Formula  System  Functional  Remark  p-orbital spin population in the atom's PAW sphere [electrons]
theta-Al2O3  nearest-neighbor F_{O}–F_{O} pair, charge +1, spin 1/2, on the O site with 3 Al at a mean 1.83 Å and the O site with 3 Al at a mean 1.79 Å, about C1 symmetry, nucleus: O with 4 Al at 1.79 to 2.00 Å, 3.27 Å from the atom with the most spin  hybrid DFT (HSE06)  this charge is never the stable one  0.023